r²SCAN+rVV10 predicts that Lu3AlO6 in Cmc2_1 has a static permittivity of 12.7. HSE06 predicts that AgGa5S8 in P-42m has a static permittivity of 8.5. When TiO2 (rutile, P42/mnm) is measured, the static permittivity is 173 (single crystal, along the principal crystal axis). r²SCANh predicts that titanium dioxide-II in Pbcn has a static permittivity of 62.2. Experimentally, BiNbO4 (phase not stated) has a static permittivity of 43 (ceramic, at microwave frequency). r2SCAN predicts that β-bismuth niobate has a static permittivity of 45.6. r²SCANh predicts that DyO(NO3) in Aem2 has a static permittivity of 8.1. In the lab, ZnAl2O4 (Fd-3m) shows a static permittivity of 8.5 (ceramic, at 12.3 GHz). r²SCANh predicts that gahnite (zinc aluminate) has a static permittivity of 8.4. r²SCAN+U, with HSE06's ε∞ predicts that Fe2V4O13 (iron tetrapolyvanadate) in P2_1/c has a static permittivity of 11.5. HSE06+D3 predicts that PtS2 (platinum disulfide) in P-3m1 has a static permittivity of 18.1.